crystal	case	method	remark	bond dissociation energy at 0 K [eV]
gas-phase dissociation IrCp(C4H6) → Ir(C4H6) + Cp	ligand: butadiene	ωB97M-V//ωB97X-D3(BJ)	not checked against measurements	5.55
gas-phase dissociation Co(CO)2(NO)(CNMe) → Co(CO)2(NO) + CNMe	CNMe: methyl isocyanide	B2GP-PLYP-D3(BJ)//ωB97X-D3(BJ)	not checked against measurements	1.81
the gas-phase dissociation Sn(SH)4 → Sn(SH)3 + SH	-	r2SCAN-D4//ωB97X-D3(BJ)	not checked against measurements	2.72
gas-phase dissociation nHexNH2 → CH3CH2CH2CH2CH2CH2NH + H	parent molecule: hexylamine	r2SCAN-D4//ωB97X-D3(BJ)	not checked against measurements	3.99
the gas-phase dissociation YEtCl2 → YEtCl + Cl	-	PBE0-D3(BJ)//ωB97X-D3(BJ)	not checked against measurements	5.44
the gas-phase dissociation MgCp(SMe) → Mg(SMe) + Cp	-	r2SCAN-D4//ωB97X-D3(BJ)	not checked against measurements	3.41
the gas-phase dissociation MoO2ClBr → MoO2Br + Cl	-	CCSD(T)//ωB97X-D3(BJ)	not checked against measurements; some of this molecule's thresholds have a large triples correction	4.19
cleavage of the SiBr2I–Br bond in gas-phase SiBr3I	-	CCSD(T)//ωB97X-D3(BJ)	not checked against measurements	3.68
cleavage of the AlBr2–Br bond in gas-phase AlBr3	-	PBE0-D3(BJ)//ωB97X-D3(BJ)	not checked against measurements	4.08
cleavage of the PbCl2–Cl bond in gas-phase PbCl3	-	PBE0-D3(BJ)//ωB97X-D3(BJ)	not checked against measurements	1.18
the gas-phase dissociation TiMeF2 → TiF2 + CH3	-	CCSD(T)//ωB97X-D3(BJ)	not checked against measurements	2.88
reaction W(CO)4(NH3)(g) → W(CO)4(g) + NH3(g)	-	PBE0-D3(BJ)//ωB97X-D3(BJ)	not checked against measurements	1.54
gas-phase dissociation Cu(acac)(PH3) → Cu(acac) + PH3	acac: acetylacetonato	B2GP-PLYP-D3(BJ)//ωB97X-D3(BJ)	not checked against measurements	1.50
gas-phase dissociation MnCp(OH) → MnCp + OH	-	ωB97M-V//ωB97X-D3(BJ)	not checked against measurements	4.26
cleavage of the CBr2–Br bond in gas-phase CBr3	-	r2SCAN-D4//ωB97X-D3(BJ)	not checked against measurements	2.47
gas-phase dissociation Mo(CO)(CNMe) → Mo(CNMe) + CO	CNMe: methyl isocyanide	CCSD(T)//ωB97X-D3(BJ)	not checked against measurements; some of this molecule's thresholds have a large triples correction; a ground state's spin is unsure	1.50
cleavage of the GaI2–Cl bond in gas-phase GaClI2	-	B2GP-PLYP-D3(BJ)//ωB97X-D3(BJ)	not checked against measurements	3.94
cleavage of the Se(SiH3)–Cl bond in gas-phase Se(SiH3)Cl	-	CCSD(T)//ωB97X-D3(BJ)	not checked against measurements	2.50
gas-phase dissociation MoCp2H2 → MoCpH2 + Cp	-	ωB97M-V//ωB97X-D3(BJ)	not checked against measurements	4.89
gas-phase dissociation ZnEt(NEtMe) → ZnEt + NEtMe	-	r2SCAN-D4//ωB97X-D3(BJ)	not checked against measurements	2.75
cleavage of the MoO(OH)–O bond in gas-phase MoO2(OH)	-	ωB97M-V//ωB97X-D3(BJ)	not checked against measurements	6.15
gas-phase dissociation Y(SMe)3 → Y(SMe)2 + SMe	-	ωB97M-V//ωB97X-D3(BJ)	not checked against measurements	3.87
the gas-phase dissociation GaCl(NMe2)2 → GaCl(NMe2) + NMe2	-	PBE0-D3(BJ)//ωB97X-D3(BJ)	not checked against measurements	2.95
the gas-phase dissociation SeH(iPr) → Se(iPr) + H	-	B2GP-PLYP-D3(BJ)//ωB97X-D3(BJ)	not checked against measurements	3.13